Simulation summary

| Crystal | Symmetry | System | Theory | Result |
|---|---|---|---|---|
| Hf6Se3Te | Amm2 | on the lattice of Ti6TeSe3 | r²SCAN+rVV10 | average nearest-neighbor distance ⟨d_NN⟩ 2.699 Å; mean radius of the first coordination shell around the hafnium site 3.019 Å |
| Hf2Se8SnZr | P3m1 | +2.4% shear strain between [11-20] and [0001] | r²SCAN+D3(BJ) | average nearest-neighbor distance ⟨d_NN⟩ 2.681 Å; d_min(Sn–first shell) 2.693 Å; longest Sn bond length in the first coordination shell 2.704 Å |
| VW | Fd-3m | +1.5% biaxial strain in the (111) plane, other dimensions held | DFT-r2SCAN | average nearest-neighbor distance ⟨d_NN⟩ 2.662 Å; d_min(W–first shell) 2.665 Å; longest W bond length in the first coordination shell 2.701 Å |
| CaSe4TeZn4 | Imm2 | +4.5% shear strain between [100] and [010] | DFT-r2SCAN | average nearest-neighbor distance ⟨d_NN⟩ 2.530 Å; d_min(Ca–first shell) 2.798 Å; longest Ca bond length in the first coordination shell 2.800 Å |
| CuTlTe2 | I-42d | on the lattice of CuInTe2 | DFT-r2SCAN | average nearest-neighbor distance ⟨d_NN⟩ 2.628 Å; average Tl-site bond length (4 nearest neighbors) 2.878 Å |
| NPtSr2Zn | P4/mmm | on the lattice of Sr2NiZnN | DFT-PBEsol | average nearest-neighbor distance ⟨d_NN⟩ 2.426 Å; average Pt-site bond length (2 nearest neighbors) 1.778 Å |
| BiBr5IInRb2 | P1 | on the lattice of K2InBiIBr5 | DFT-PBEsol | average nearest-neighbor distance ⟨d_NN⟩ 2.992 Å; average Rb-site bond length (6 nearest neighbors) 3.511 Å |
| Br4CsIn3 | Cmmm | on the lattice of TlIn3Br4 | DFT-r2SCAN | average nearest-neighbor distance ⟨d_NN⟩ 3.267 Å; average Cs-site bond length (6 nearest neighbors) 3.433 Å |
| MoCu | Pmmn | on the lattice of TaCu | DFT-r2SCAN | average nearest-neighbor distance ⟨d_NN⟩ 2.629 Å; average Mo-site bond length (12 nearest neighbors) 2.793 Å |
| Cd2SnO4 | Pbam | +3.6% shear strain between [001] and [010] | DFT-HSE06 | average nearest-neighbor distance ⟨d_NN⟩ 2.120 Å; d_min(Sn–first shell) 2.046 Å; longest Sn bond length in the first coordination shell 2.104 Å |
| Ag3Pt | Pm-3m | +2% uniaxial strain along [001], other dimensions held | DFT-r2SCAN | average nearest-neighbor distance ⟨d_NN⟩ 2.865 Å; d_min(Pt–first shell) 2.865 Å; longest Pt bond length in the first coordination shell 2.893 Å |
| Ni2Si2Zr | I4/mmm | +2.4% biaxial strain in the (001) plane, other dimensions held | DFT-r2SCAN | average nearest-neighbor distance ⟨d_NN⟩ 2.416 Å; d_min(Zr–first shell) 2.962 Å; longest Zr bond length in the first coordination shell 3.082 Å |
| Pt2CoIn | P4/mmm | on the lattice of Pt2AuIn | DFT-r2SCAN | average nearest-neighbor distance ⟨d_NN⟩ 2.850 Å; average Co-site bond length (12 nearest neighbors) 2.873 Å |
| AuKO8Se2 | P-1 | - | DFT-r2SCAN | average nearest-neighbor distance ⟨d_NN⟩ 1.766 Å; average K-site bond length (12 nearest neighbors) 3.155 Å |
| CsLiS | P-6m2 | on the lattice of CsLiSe | DFT-PBEsol | average nearest-neighbor distance ⟨d_NN⟩ 2.926 Å; average S-site bond length (3 nearest neighbors) 2.551 Å |
| Ga3NP2 | Imm2 | +1.6% biaxial strain in the (001) plane, other dimensions held | DFT-PBEsol | average nearest-neighbor distance ⟨d_NN⟩ 2.117 Å; d_min(Ga–first shell) 1.974 Å; longest Ga bond length in the first coordination shell 2.367 Å |
| AlGa7Te8 | P3m1 | on the lattice of Ga7AlSe8 | r²SCAN+D3(BJ) | average nearest-neighbor distance ⟨d_NN⟩ 2.458 Å; average Te-site bond length (3 nearest neighbors) 2.558 Å |
| BiO6ScSr2 | R-3 | on the lattice of Ba2ScBiO6 | DFT-PBEsol | average nearest-neighbor distance ⟨d_NN⟩ 2.208 Å; average Sr-site bond length (12 nearest neighbors) 2.964 Å |
| CaZn4 | I4/mmm | on the lattice of CaAl4 | DFT-r2SCAN | average nearest-neighbor distance ⟨d_NN⟩ 2.763 Å; mean radius of the first coordination shell around the zinc site 2.628 Å |
| AsCsZn | P-6m2 | on the lattice of CsZnP | DFT-r2SCAN | average nearest-neighbor distance ⟨d_NN⟩ 2.828 Å; average As-site bond length (3 nearest neighbors) 2.364 Å |
| AlLu2O6Y | R-3 | on the lattice of La2YAlO6 | DFT-r2SCAN | average nearest-neighbor distance ⟨d_NN⟩ 2.063 Å; average Lu-site bond length (6 nearest neighbors) 2.286 Å |
| HgMgSe5Zn3 | R3m | on the lattice of MgHgZn3S5 | DFT-HSE06 | average nearest-neighbor distance ⟨d_NN⟩ 2.385 Å; average Se-site bond length (4 nearest neighbors) 2.417 Å |
| RbC2O2 | C2/m | on the lattice of CsC2O2 | DFT-PBEsol | average nearest-neighbor distance ⟨d_NN⟩ 1.622 Å; average Rb-site bond length (6 nearest neighbors) 3.063 Å |
| Hf3InZn2 | P4/mmm | +1% uniaxial strain along [001], other dimensions held | DFT-r2SCAN | average nearest-neighbor distance ⟨d_NN⟩ 2.901 Å; d_min(In–first shell) 3.039 Å; longest In bond length in the first coordination shell 3.190 Å |
| Ga3Al2P2Sb3 | R3m | +2.25% shear strain between [11-20] and [1-100] | DFT-r2SCAN | average nearest-neighbor distance ⟨d_NN⟩ 2.488 Å; d_min(P–first shell) 2.373 Å; longest P bond length in the first coordination shell 2.506 Å |
| OsP4Ru | P2/m | on the lattice of OsRuAs4 | DFT-r2SCAN | average nearest-neighbor distance ⟨d_NN⟩ 2.428 Å; average P-site bond length (4 nearest neighbors) 2.463 Å |
| BiIrTi6 | Pm-3 | +1.5% biaxial strain in the (001) plane, other dimensions held | DFT-r2SCAN | average nearest-neighbor distance ⟨d_NN⟩ 2.542 Å; d_min(Ti–first shell) 2.404 Å; longest Ti bond length in the first coordination shell 2.447 Å |
| CuGaMgPd | F-43m | on the lattice of MgPdCuSi | DFT-r2SCAN | average nearest-neighbor distance ⟨d_NN⟩ 2.617 Å; average Ga-site bond length (8 nearest neighbors) 2.617 Å |
| MoSe2Te6W3 | P3m1 | +2.4% uniaxial strain along [1-100], other dimensions held | r²SCAN+rVV10 | average nearest-neighbor distance ⟨d_NN⟩ 2.679 Å; d_min(W–first shell) 2.576 Å; longest W bond length in the first coordination shell 2.729 Å |
| AgF6PbRb | P312 | on the lattice of CsAgPbF6 | DFT-r2SCAN | average nearest-neighbor distance ⟨d_NN⟩ 2.231 Å; average Rb-site bond length (6 nearest neighbors) 2.978 Å |
| Mg3Pb4S7 | R-3m | +2.25% uniaxial strain along [0001], other dimensions held | DFT-r2SCAN | average nearest-neighbor distance ⟨d_NN⟩ 2.831 Å; d_min(Mg–first shell) 2.691 Å; longest Mg bond length in the first coordination shell 2.728 Å |
| GaAlSe3 | Cc | on the lattice of GaAlS3 | DFT-r2SCAN | average nearest-neighbor distance ⟨d_NN⟩ 2.326 Å; mean radius of the first coordination shell around the selenium site 2.366 Å |